Relaxed structures from a DFT study of Mo(C6H6) adsorbed on Mo(321) precovered with 16.2 O per nm²

They can include metastable forms and reference structures, such as a clean host or a free molecule. Learned potentials proposed many of the starting structures, and made any amorphous part.

A slab (C6H6Mo67O18, net moment 0.9 μB), relaxed in rev-vdW-DF2 with the first 30 atoms held:
97
Lattice="9.9571 0 0 -1.9914 11.1768 0 0 0 27.5" pbc="T T F"
Mo 0 0 6
Mo 7.966 1.863 6
Mo 5.974 3.726 6
Mo 3.983 5.588 6
Mo 1.991 7.451 6
Mo 0 9.314 6
Mo 2.987 0.532 6.841
Mo 0.996 2.395 6.841
Mo 8.961 4.258 6.841
Mo 6.97 6.121 6.841
Mo 4.978 7.983 6.841
Mo 2.987 9.846 6.841
Mo 5.974 1.065 7.683
Mo 3.983 2.927 7.683
Mo 1.991 4.79 7.683
Mo 0 6.653 7.683
Mo 7.966 8.516 7.683
Mo 5.974 10.379 7.683
Mo 8.961 1.597 8.525
Mo 6.97 3.46 8.525
Mo 4.978 5.322 8.525
Mo 2.987 7.185 8.525
Mo 0.996 9.048 8.525
Mo -0.996 10.911 8.525
Mo 3.983 0.266 9.366
Mo 1.991 2.129 9.366
Mo 0 3.992 9.366
Mo 7.966 5.854 9.366
Mo 5.974 7.717 9.366
Mo 3.983 9.58 9.366
Mo 6.957 0.811 10.186
Mo 4.963 2.679 10.192
Mo 2.981 4.537 10.191
Mo 0.989 6.397 10.188
Mo -1.002 8.258 10.183
Mo 6.959 10.122 10.182
Mo 7.962 3.191 11.05
Mo -0.001 1.326 11.052
Mo 5.971 5.053 11.055
Mo 3.977 6.917 11.062
Mo 1.988 8.779 11.061
Mo -0.001 10.644 11.058
Mo 4.948 0.043 11.924
Mo 2.965 1.91 11.93
Mo 0.973 3.745 11.886
Mo 8.947 5.613 11.922
Mo 6.957 7.486 11.914
Mo 4.958 9.356 11.917
Mo 7.988 0.521 12.728
Mo 5.992 2.391 12.741
Mo 0.031 7.957 12.744
Mo 7.999 9.829 12.728
Mo 4.018 4.266 12.764
Mo 2.027 6.101 12.763
Mo 0.945 1.18 13.629
Mo 8.917 3.055 13.629
Mo 6.952 4.931 13.623
Mo 5.003 6.827 13.593
Mo 2.961 8.653 13.611
Mo 0.969 10.53 13.636
O 7.239 1.669 14.226
O 5.241 3.522 14.249
O 1.264 7.253 14.248
O -0.717 9.121 14.229
O 7.248 10.98 14.226
Mo 1.702 3.715 14.445
O 3.196 5.334 14.368
Mo 5.78 0.034 14.541
Mo 3.808 1.888 14.58
Mo -0.252 5.662 14.566
Mo 7.767 7.517 14.557
Mo 5.782 9.377 14.56
O 6.316 6.195 15.04
O 4.328 8.049 15.02
O 2.332 9.902 15.047
O 2.324 0.617 15.062
O 0.309 2.443 15.063
O 8.293 4.326 15.062
O 4.992 1.219 15.886
O 3.09 3.179 15.941
O 1.046 4.976 15.916
O -0.973 6.826 15.898
O 6.968 8.663 15.895
O 4.987 10.533 15.883
Mo 2.898 4.985 16.622
H 5.218 6.938 16.982
H 2.982 8.095 17.059
C 4.385 6.462 17.496
C 3.103 7.133 17.557
H 1.037 6.968 18.146
H 5.561 4.774 18.185
C 4.585 5.262 18.222
C 2.029 6.514 18.198
C 3.466 4.565 18.738
C 2.156 5.169 18.682
H 3.579 3.56 19.144
H 1.292 4.636 19.074

A slab (C6H6Mo67O18), relaxed in rev-vdW-DF2 with the first 30 atoms held:
97
Lattice="9.9571 0 0 -1.9914 11.1768 0 0 0 27.5" pbc="T T F"
Mo 0 0 6
Mo 7.966 1.863 6
Mo 5.974 3.726 6
Mo 3.983 5.588 6
Mo 1.991 7.451 6
Mo 0 9.314 6
Mo 2.987 0.532 6.841
Mo 0.996 2.395 6.841
Mo 8.961 4.258 6.841
Mo 6.97 6.121 6.841
Mo 4.978 7.983 6.841
Mo 2.987 9.846 6.841
Mo 5.974 1.065 7.683
Mo 3.983 2.927 7.683
Mo 1.991 4.79 7.683
Mo 0 6.653 7.683
Mo 7.966 8.516 7.683
Mo 5.974 10.379 7.683
Mo 8.961 1.597 8.525
Mo 6.97 3.46 8.525
Mo 4.978 5.322 8.525
Mo 2.987 7.185 8.525
Mo 0.996 9.048 8.525
Mo -0.996 10.911 8.525
Mo 3.983 0.266 9.366
Mo 1.991 2.129 9.366
Mo 0 3.992 9.366
Mo 7.966 5.854 9.366
Mo 5.974 7.717 9.366
Mo 3.983 9.58 9.366
Mo 6.958 0.805 10.188
Mo 4.965 2.67 10.187
Mo 2.978 4.539 10.187
Mo 0.989 6.399 10.184
Mo -1.005 8.263 10.182
Mo 6.962 10.122 10.187
Mo 7.963 3.186 11.045
Mo 0.001 1.332 11.055
Mo 5.969 5.056 11.052
Mo 3.987 6.921 11.057
Mo 1.994 8.783 11.061
Mo 0 10.647 11.063
Mo 4.958 0.039 11.932
Mo 2.969 1.908 11.924
Mo 0.975 3.764 11.928
Mo 8.944 5.615 11.873
Mo 6.96 7.478 11.925
Mo 4.96 9.345 11.932
Mo 7.997 0.515 12.733
Mo 6.006 2.389 12.735
Mo 2.041 6.114 12.734
Mo 0.038 7.977 12.737
Mo 7.999 9.82 12.747
Mo 4.001 4.248 12.751
Mo 0.963 1.225 13.633
Mo 8.914 3.052 13.611
Mo 6.927 4.928 13.618
Mo 4.974 6.804 13.644
Mo 2.976 8.667 13.63
Mo 0.968 10.519 13.634
O 7.269 1.691 14.224
O 5.271 3.557 14.23
O 7.263 10.997 14.225
O 3.245 5.39 14.254
O 1.218 7.2 14.261
O -0.724 9.103 14.252
Mo -0.187 5.68 14.415
Mo 5.771 0.062 14.578
Mo 3.782 1.901 14.551
Mo 1.789 3.751 14.605
Mo 7.722 7.528 14.573
Mo 5.763 9.386 14.574
O 2.329 0.61 15.049
O 0.304 2.462 15.059
O 8.284 4.305 15.078
O 6.304 6.173 15.071
O 4.326 8.07 15.057
O 2.339 9.928 15.053
O 5.029 1.281 15.884
O 2.99 3.096 15.9
O 6.998 8.688 15.899
O 5.031 10.591 15.892
O 0.829 4.842 16.025
O -1.062 6.67 15.985
Mo 9.025 4.89 16.924
H 6.236 3.557 17.065
H 8.19 1.989 17.168
C 8.228 2.926 17.725
C 7.096 3.828 17.683
H 6.328 5.782 18.202
C 7.147 5.073 18.317
C 9.346 3.242 18.537
H 0.235 2.557 18.585
C 8.376 5.489 18.938
C -0.516 4.53 19.121
H 8.474 6.497 19.336
H 0.399 4.832 19.63

A slab (C6H6Mo67O18), relaxed in rev-vdW-DF2 with the first 30 atoms held:
97
Lattice="9.9571 0 0 -1.9914 11.1768 0 0 0 27.5" pbc="T T F"
Mo 0 0 6
Mo 7.966 1.863 6
Mo 5.974 3.726 6
Mo 3.983 5.588 6
Mo 1.991 7.451 6
Mo 0 9.314 6
Mo 2.987 0.532 6.841
Mo 0.996 2.395 6.841
Mo 8.961 4.258 6.841
Mo 6.97 6.121 6.841
Mo 4.978 7.983 6.841
Mo 2.987 9.846 6.841
Mo 5.974 1.065 7.683
Mo 3.983 2.927 7.683
Mo 1.991 4.79 7.683
Mo 0 6.653 7.683
Mo 7.966 8.516 7.683
Mo 5.974 10.379 7.683
Mo 8.961 1.597 8.525
Mo 6.97 3.46 8.525
Mo 4.978 5.322 8.525
Mo 2.987 7.185 8.525
Mo 0.996 9.048 8.525
Mo -0.996 10.911 8.525
Mo 3.983 0.266 9.366
Mo 1.991 2.129 9.366
Mo 0 3.992 9.366
Mo 7.966 5.854 9.366
Mo 5.974 7.717 9.366
Mo 3.983 9.58 9.366
Mo 6.983 0.782 10.16
Mo 4.998 2.605 10.203
Mo -0.993 8.232 10.206
Mo 6.975 10.121 10.181
Mo 3.026 4.435 10.259
Mo 0.986 6.321 10.29
Mo 7.966 3.158 11.013
Mo 3.997 6.978 11.036
Mo 2.02 8.858 11.01
Mo 0.005 10.611 11.031
Mo 0.032 1.297 11.059
Mo 5.968 4.975 11.087
Mo 6.913 7.437 11.816
Mo 8.934 5.515 11.927
Mo 5.011 9.327 11.867
Mo 3.006 11.15 11.884
Mo 3.008 1.806 11.957
Mo 0.939 3.675 12.004
O 4.093 5.203 12.069
O 2.155 7.083 12.105
Mo 7.974 0.518 12.718
Mo 5.955 2.216 12.75
Mo -0.154 7.847 12.761
Mo 8.035 9.789 12.78
Mo 8.88 2.847 13.542
Mo 3.364 3.822 13.528
Mo 6.947 4.595 13.485
Mo 1.019 10.233 13.506
Mo 1.2 1.129 13.592
Mo 1.634 5.716 13.587
Mo 5.069 6.528 13.575
Mo 3.134 8.46 13.578
O 5.166 4.632 14.327
Mo 7.665 7.22 14.331
O 1.135 8.337 14.253
Mo 5.842 9.14 14.322
O -0.86 10.428 14.318
O 3.269 6.628 14.426
Mo 3.551 11.124 14.514
O 5.217 2.014 14.601
Mo -0.607 5.339 14.671
Mo 1.078 3.291 15.245
O 5.857 7.339 15.23
O 3.95 9.279 15.166
Mo 8.302 0.569 15.412
O 3.113 3.438 15.43
O 1.708 10.829 15.358
O 9.207 2.289 15.494
O 1.219 5.263 15.492
O 1.721 1.396 15.555
Mo 3.717 1.554 15.788
O 8.519 6.518 15.909
O 6.776 10.059 15.899
O 6.701 0.662 16.167
O 4.101 1.66 17.427
H 0.069 5.285 17.702
C 0.958 3.318 17.934
H 1.986 3.692 17.888
C -0.122 4.226 17.883
C 8.532 3.782 18.117
H 7.702 4.49 18.064
H 1.549 1.274 18.343
C 0.714 1.971 18.265
C 8.299 2.44 18.418
C 9.368 1.535 18.494
H 7.279 2.091 18.592
H 9.182 0.49 18.753
